Compound; Space group; System; Functional; Remark; Density of states within about 0.2 eV of the Fermi level [states/eV per atom]; Spin polarisation near the Fermi level [%]; Largest spin moment on one atom [μB]
Mn3Pd4In; I4/mmm, no. 139; under an applied pressure of 4 GPa; BEEF-vdW; "not the ground state; doubtful: it relaxed to a cell whose proportions differ from the given one's by over 8%"; 0.457; -28.52; 4.042